Within r2SCAN, a free-standing 1.14 nm thick (100) film of Rh (Fm-3m) (6 atomic layers, with 6.9 F atoms/nm² adsorbed in an ordered layer on the top face) (remark: this method missed its lab check on elements' work functions) is found to have a WF (avg. of top and bottom faces) of 5.81 eV.

A free-standing 0.63 nm thick (110) film of ruthenium aluminide (RuAl) (Pm-3m, #221) (3 atomic layers, with 7.9 Cl atoms/nm² adsorbed in an ordered layer on the top face) was studied in RPBE on rescaled r2SCAN geometries (remark: this method missed its lab check on elements' work functions), where its WF (avg. of top and bottom faces) equals 4.57 eV.

A free-standing 0.65 nm diameter [2-1-10] nanowire of VSi2 (P6222) (12 atoms per repeat, as V4Si8) was studied in PBEsol on rescaled r2SCAN geometries (remark: this method missed its lab check on elements' work functions; partly reconstructed from the ideal cut), where its work function equals 4.62 eV.

Ir(111), with a quarter layer of O in fcc hollows (2×2), after adsorbing 7.9 Cl per nm² (1.02 nm² cell) was studied in RPBE//r2SCAN+rVV10 (remark: r2SCAN+rVV10 missed its lab check on level shifts), where its work function equals 5.76 eV and its Δφ vs. the unmodified surface equals 0.33 eV.

Within r2SCAN+rVV10, a pseudomorphically strained Ru thin film on an adsorbate-free Ta-terminated θ-TaN(0001) substrate (3 monolayers) (remark: the slab's magnetism may be an artefact) is found to have a work function of 4.77 eV, a shortest adlayer–Ta(substrate) interatomic distance, first adlayer of 2.79 Å, an atoms-in-molecules (AIM) charge per atom of the first layer of -0.44 e, an absolute value of the Hirshfeld-projected spin moment per atom, top layer of 0.00 μB and a d-band center (ε_d) of the topmost layer relative to E_F of -1.47 eV.

C₂H₅-covered Al/Co-terminated CoAl(110) (0.91 nm² cell) was studied in rev-vdW-DF2 (remark: a forced packing, past saturation), where its work function of the adsorbate-covered surface at 9.9 per nm² equals 3.97 eV, its Δq_Bader per adsorbate (mean, negative for electron gain) at 9.9 nm⁻² equals -0.59 e, its work function of the adsorbate-covered surface at 11.0 per nm² equals 3.95 eV and its Δq_Bader per adsorbate (mean, negative for electron gain) at 11.0 nm⁻² equals -0.59 e.

the Al(110) surface carrying 17.8 adsorbed nitrogen atoms per nm², with no termination before adsorption (0.90 nm² cell) was studied in rev-vdW-DF2//r2SCAN+rVV10 (remark: a rebuilt layer, which a real surface needn't reach; r2SCAN+rVV10 missed its lab check on level shifts), where its work function equals 3.54 eV and its Δφ vs. the unmodified surface equals -0.72 eV.

Within RPBE//r2SCAN+rVV10, initially bare Mo(110), after adsorbing 7.2 H per nm² (0.84 nm² cell) (remark: r2SCAN+rVV10 missed its lab check on level shifts) is found to have a work function of 4.50 eV and a Δφ vs. the unmodified surface of 0.12 eV.

Within PBEsol on rescaled r2SCAN geometries, a free-standing 1.18 nm diameter [111] nanowire of AlPt (P2₁3, #198) (64 atoms per repeat, as Al32Pt32) (remark: this method missed its lab check on elements' work functions) is found to have a work function of 4.69 eV.

Within r2SCAN, a free-standing 0.62 nm diameter [110] nanowire of cobalt disilicide (CoSi₂) (Fm-3m, #225) (9 atoms per repeat, as Co3Si6) (remark: this method missed its lab check on elements' work functions; magnetic here, unlike the bulk, perhaps spuriously) is found to have a work function of 4.62 eV.

an adlayer of NH on Al/Rh-terminated RhAl(110) (1.01 nm² cell) was studied in rev-vdW-DF2 (remark: the surface itself rearranges), where its work function of the adsorbate-covered surface at 8.9 per nm² equals 3.40 eV, its Δq_Bader per adsorbate (mean, negative for electron gain) at 8.9 nm⁻² equals -1.34 e, its work function of the adsorbate-covered surface at 9.9 per nm² equals 3.34 eV, its Δq_Bader per adsorbate (mean, negative for electron gain) at 9.9 nm⁻² equals -1.27 e, its work function of the adsorbate-covered surface at 11.9 per nm² equals 3.13 eV and its Δq_Bader per adsorbate (mean, negative for electron gain) at 11.9 nm⁻² equals -1.22 e.

a pseudomorphic Cu film on Pd(100) (1 monolayer) was studied in r2SCAN+rVV10 (remark: the slab's magnetism may be an artefact), where its work function equals 4.57 eV, its shortest adlayer–Pd(substrate) interatomic distance, first adlayer equals 2.56 Å, its atoms-in-molecules (AIM) charge per atom of the first layer equals 0.15 e, its absolute value of the Hirshfeld-projected spin moment per atom, top layer equals 0.01 μB and its d-band center (ε_d) of the topmost layer relative to E_F equals -1.74 eV.